Calculated properties

* TiN(001)/a-HfO<sub>2</sub>/TiN(001) MIM structure with 5.2 added oxygen atoms per nm², Hf atom (bonded to 5 O at 1.89 to 2.12 Å; 3.5 Å from the defect's centre; 3.4 Å into the amorphous HfO2 from the electrode's outer plane) at La on Hf's site (2.9 Å into the amorphous HfO2 from the electrode's outer plane) in a stack: PBEsol ΔSCF on r2SCAN geometries (remark: atoms' shifts narrowly missed their lab check; one small model of the interface; the stack has a lower, rebuilt form; includes a wider rearrangement of the stack; atoms move off their sites; the shift's zero is unsure by a few tenths of an eV; the frozen core made Hf's shifts 21% too large in test molecules) core-level Hf 4f binding-energy shift (relative to the mean line 3 to 5.5 Å from the metal in the amorphous HfO2 without the defect) -0.71 eV, initial-state part of the Hf 4f shift (relative to the mean line 3 to 5.5 Å from the metal in the amorphous HfO2 without the defect) -0.81 eV, final-state (screening) part of the Hf 4f shift (relative to the mean line 3 to 5.5 Å from the metal in the amorphous HfO2 without the defect) 0.10 eV